Sr2GeO4 in Pna21 by r2SCAN meta-GGA (remark: signs depend on the cell's orientation) => Pockels coefficient r33 0.52 pm/V, Pockels coefficient r13 -0.42 pm/V, Pockels coefficient r42 -0.16 pm/V, Pockels coefficient r23 -0.13 pm/V, Pockels coefficient r51 0.01 pm/V
MgGaAlSe4 in I-4 by r2SCAN and r2SCAN+rVV10 (remark: signs depend on the cell's orientation) => Pockels coefficient r41 -2.65 pm/V, Pockels coefficient r63 -2.16 pm/V, Pockels coefficient r13 0.40 pm/V, Pockels coefficient r51 0.18 pm/V